[r²SCAN] Y6Zn23 [Fm-3m]: ρ = 6.82 g/cm³, formation energy ΔEcp relative to the most competing phases = 19 meV per atom, atomisation energy per atom = 2.38 eV per atom, electronic density of states at the Fermi level N(EF) = 0.31 per eV per atom
[r²SCAN] Ba2AcPt [P4/nmm]: ρ = 5.99 g/cm³, atomisation energy per atom = 3.96 eV per atom
[r²SCAN] B1 cesium fluoride: ρ = 4.64 g/cm³, atomisation energy per atom = 3.64 eV per atom [observed: density 4.64 g/cm³ (single crystal), cohesive energy 164.5 kcal/mol]
[r²SCAN] Hg2Ge2AsP3 [C2, monoclinic]: ρ = 6.42 g/cm³, formation energy ΔEcp relative to the most competing phases = 22 meV per atom, atomisation energy per atom = 2.71 eV per atom
[r²SCAN] CaLa4N4 [I4/m]: ρ = 5.91 g/cm³, formation energy ΔEcp relative to the most competing phases = 33 meV per atom, atomisation energy per atom = 5.43 eV per atom, electronic density of states at the Fermi level N(EF) = 0.26 per eV per atom
[r²SCAN+rVV10] ZnInGeAs3 [I-42d, tetragonal]: ρ = 5.47 g/cm³, formation energy ΔEcp relative to the most competing phases = 26 meV per atom, atomisation energy per atom = 3.17 eV per atom
[r²SCAN] LaNi5In [P6_3/mmc, hexagonal]: ρ = 8.75 g/cm³, formation energy ΔEcp relative to the most competing phases = 0 meV per atom, atomisation energy per atom = 4.49 eV per atom, electronic density of states at the Fermi level N(EF) = 0.80 per eV per atom
[r²SCAN] YZrNi8B2 [P6/mmm, hexagonal]: ρ = 7.86 g/cm³, formation energy ΔEcp relative to the most competing phases = 17 meV per atom, atomisation energy per atom = 5.40 eV per atom, electronic density of states at the Fermi level N(EF) = 0.50 per eV per atom